With ωB97M-V//ωB97X-D3(BJ), we obtain for gaseous SnH3(tBu) (name: (tert-butyl)trihydridotin) a C 2p character of the orbital vacated on vertical ionization of 49 %, a H 1s character of the orbital vacated on vertical ionization of 24 %, a Sn 5p character of the orbital vacated on vertical ionization of 22 % and an RMS radius of the orbital vacated by vertical ionization of 2.0 Å. Calculations on gaseous RhCp(CO)(PMe3) (name: carbonyl(cyclopentadienyl)(trimethylphosphine)rhodium) with ωB97M-V//ωB97X-D3(BJ) yield a C 2p character of the orbital vacated on vertical ionization of 52 %, a Rh 4d character of the orbital vacated on vertical ionization of 36 %, an O 2p character of the orbital vacated on vertical ionization of 6 % and an RMS radius of the orbital vacated by vertical ionization of 2.1 Å. With ωB97M-V//ωB97X-D3(BJ), we obtain for gaseous Ga(vinyl) (name: vinylgallium) a C 2p character of the orbital vacated on vertical ionization of 30 %, a Ga 4s character of the orbital vacated on vertical ionization of 28 %, a Ga 4p character of the orbital vacated on vertical ionization of 26 %, a H 1s character of the orbital vacated on vertical ionization of 7 %, a C 2s character of the orbital vacated on vertical ionization of 6 % and a hole-orbital weight outside the occupied free-atom shells (vertical ionization) of 4 %. With ωB97M-V//ωB97X-D3(BJ), we obtain for gaseous Si(CH2tBu)F3 (name: trifluoro(neopentyl)silane) a C 2p character of the orbital vacated on vertical ionization of 72 %, a H 1s character of the orbital vacated on vertical ionization of 12 %, a F 2p character of the orbital vacated on vertical ionization of 7 % and an RMS radius of the orbital vacated by vertical ionization of 2.0 Å. With ωB97M-V//ωB97X-D3(BJ), we obtain for gaseous Zr(vinyl)(OMe)3 (name: trimethoxo(vinyl)zirconium) a C 2p character of the orbital vacated on vertical ionization of 56 %, a H 1s character of the orbital vacated on vertical ionization of 15 %, a Zr 4d character of the orbital vacated on vertical ionization of 10 %, an O 2p character of the orbital vacated on vertical ionization of 6 %, a C 2s character of the orbital vacated on vertical ionization of 5 % and an RMS radius of the orbital vacated by vertical ionization of 1.7 Å. With ωB97M-V//ωB97X-D3(BJ), we obtain for gaseous Rh(EtCp)(C2H4)2 (name: (ethylcyclopentadienyl)bis(ethylene)rhodium) a C 2p character of the orbital vacated on vertical ionization of 74 %, a Rh 4d character of the orbital vacated on vertical ionization of 20 % and an RMS radius of the orbital vacated by vertical ionization of 2.2 Å. With ωB97M-V//ωB97X-D3(BJ), we obtain for gaseous InMe3(NH3) (name: amminetrimethylindium) a C 2p character of the orbital vacated on vertical ionization of 76 %, an In 5p character of the orbital vacated on vertical ionization of 10 %, a H 1s character of the orbital vacated on vertical ionization of 5 %, a C 2s character of the orbital vacated on vertical ionization of 5 % and an RMS radius of the orbital vacated by vertical ionization of 2.1 Å. Calculations on gaseous AlH2Me (name: dihydrido(methyl)aluminium) with ωB97M-V//ωB97X-D3(BJ) yield a C 2p character of the orbital vacated on vertical ionization of 54 %, a H 1s character of the orbital vacated on vertical ionization of 26 %, an Al 3p character of the orbital vacated on vertical ionization of 14 % and an RMS radius of the orbital vacated by vertical ionization of 1.7 Å. With ωB97M-V//ωB97X-D3(BJ), we obtain for gaseous Zr(MeCp)2Me(OMe) (name: methoxo(methyl)bis(methylcyclopentadienyl)zirconium) a C 2p character of the orbital vacated on vertical ionization of 77 %, an O 2p character of the orbital vacated on vertical ionization of 12 %, a H 1s character of the orbital vacated on vertical ionization of 5 %, a Zr 4d character of the orbital vacated on vertical ionization of 4 % and an RMS radius of the orbital vacated by vertical ionization of 2.6 Å. With ωB97M-V//ωB97X-D3(BJ), we obtain for gaseous SiEt3Cl (name: chlorotriethylsilane) a C 2p character of the orbital vacated on vertical ionization of 54 %, a Cl 3p character of the orbital vacated on vertical ionization of 19 %, a H 1s character of the orbital vacated on vertical ionization of 13 %, a Si 3p character of the orbital vacated on vertical ionization of 9 % and an RMS radius of the orbital vacated by vertical ionization of 2.2 Å. With ωB97M-V//ωB97X-D3(BJ), we obtain for gaseous PhEt (name: ethylbenzene) a C 2p character of the orbital vacated on vertical ionization of 96 % and an RMS radius of the orbital vacated by vertical ionization of 1.9 Å. Calculations on gaseous MoPhCl5 (name: pentachloro(phenyl)molybdenum) with ωB97M-V//ωB97X-D3(BJ) yield a C 2p character of the orbital vacated on vertical ionization of 86 %, a Cl 3p character of the orbital vacated on vertical ionization of 11 % and an RMS radius of the orbital vacated by vertical ionization of 2.1 Å. With ωB97M-V//ωB97X-D3(BJ), we obtain for gaseous Si(CH2tBu)Cl3 (name: trichloro(neopentyl)silane) a C 2p character of the orbital vacated on vertical ionization of 56 %, a Cl 3p character of the orbital vacated on vertical ionization of 28 %, a H 1s character of the orbital vacated on vertical ionization of 8 % and an RMS radius of the orbital vacated by vertical ionization of 2.4 Å. Calculations on gaseous ZnMe(SiMe3) (name: methyl(trimethylsilyl)zinc) with ωB97M-V//ωB97X-D3(BJ) yield a C 2p character of the orbital vacated on vertical ionization of 37 %, a Si 3p character of the orbital vacated on vertical ionization of 36 %, a H 1s character of the orbital vacated on vertical ionization of 7 %, a Si 3s character of the orbital vacated on vertical ionization of 4 %, a Zn 4s character of the orbital vacated on vertical ionization of 4 % and a C 2s character of the orbital vacated on vertical ionization of 4 %. Calculations on gaseous Al(CH2Ph)Cl2 (name: (benzyl)dichloroaluminium) with ωB97M-V//ωB97X-D3(BJ) yield a C 2p character of the orbital vacated on vertical ionization of 90 % and an RMS radius of the orbital vacated by vertical ionization of 2.2 Å. With ωB97M-V//ωB97X-D3(BJ), we obtain for gaseous In(iPr)3 (name: triisopropylindium) a C 2p character of the orbital vacated on vertical ionization of 65 %, a H 1s character of the orbital vacated on vertical ionization of 15 %, an In 5p character of the orbital vacated on vertical ionization of 13 % and an RMS radius of the orbital vacated by vertical ionization of 2.3 Å. Calculations on gaseous PdMe (name: methylpalladium) with ωB97M-V//ωB97X-D3(BJ) yield a C 2p character of the orbital vacated on vertical ionization of 44 %, a Pd 4d character of the orbital vacated on vertical ionization of 34 %, a Pd 5s character of the orbital vacated on vertical ionization of 11 %, a hole-orbital weight outside the occupied free-atom shells (vertical ionization) of 9 % and an RMS radius of the orbital vacated by vertical ionization of 1.6 Å. Calculations on gaseous Ta(tBu)F4 (name: (tert-butyl)tetrafluorotantalum) with ωB97M-V//ωB97X-D3(BJ) yield a C 2p character of the orbital vacated on vertical ionization of 51 %, a Ta 5d character of the orbital vacated on vertical ionization of 19 %, a H 1s character of the orbital vacated on vertical ionization of 18 %, a Ta 6s character of the orbital vacated on vertical ionization of 5 % and an RMS radius of the orbital vacated by vertical ionization of 1.8 Å. With ωB97M-V//ωB97X-D3(BJ), we obtain for gaseous Mg(vinyl)Cl (name: chloro(vinyl)magnesium) a C 2p character of the orbital vacated on vertical ionization of 67 %, a H 1s character of the orbital vacated on vertical ionization of 13 %, a Cl 3p character of the orbital vacated on vertical ionization of 6 %, a Mg 3s character of the orbital vacated on vertical ionization of 6 %, a C 2s character of the orbital vacated on vertical ionization of 5 % and an RMS radius of the orbital vacated by vertical ionization of 1.7 Å. With ωB97M-V//ωB97X-D3(BJ), we obtain for gaseous Si(iBu)F3 (name: trifluoro(isobutyl)silane) a C 2p character of the orbital vacated on vertical ionization of 69 %, a H 1s character of the orbital vacated on vertical ionization of 13 %, a F 2p character of the orbital vacated on vertical ionization of 8 % and an RMS radius of the orbital vacated by vertical ionization of 1.9 Å. Calculations on gaseous Ni(MeCp)F (name: fluoro(methylcyclopentadienyl)nickel) with ωB97M-V//ωB97X-D3(BJ) (remark: spin-contaminated) yield a C 2p character of the orbital vacated on vertical ionization of 83 %, a Ni 3d character of the orbital vacated on vertical ionization of 9 %, a H 1s character of the orbital vacated on vertical ionization of 4 % and an RMS radius of the orbital vacated by vertical ionization of 1.9 Å. Calculations on gaseous SiMeF3 (name: trifluoro(methyl)silane) with ωB97M-V//ωB97X-D3(BJ) yield a C 2p character of the orbital vacated on vertical ionization of 53 %, a F 2p character of the orbital vacated on vertical ionization of 28 %, a H 1s character of the orbital vacated on vertical ionization of 6 %, a Si 3s character of the orbital vacated on vertical ionization of 4 %, a hole-orbital weight outside the occupied free-atom shells (vertical ionization) of 4 % and an RMS radius of the orbital vacated by vertical ionization of 1.6 Å. With ωB97M-V//ωB97X-D3(BJ), we obtain for gaseous Ir(C5Me5)(cod) (name: (1,5-cyclooctadiene)(pentamethylcyclopentadienyl)iridium) a C 2p character of the orbital vacated on vertical ionization of 74 %, an Ir 5d character of the orbital vacated on vertical ionization of 13 %, a H 1s character of the orbital vacated on vertical ionization of 9 % and an RMS radius of the orbital vacated by vertical ionization of 2.4 Å. With ωB97M-V//ωB97X-D3(BJ), we obtain for gaseous AsPhCl2 (name: dichloro(phenyl)arsine) a C 2p character of the orbital vacated on vertical ionization of 93 %, a Cl 3p character of the orbital vacated on vertical ionization of 5 % and an RMS radius of the orbital vacated by vertical ionization of 1.9 Å.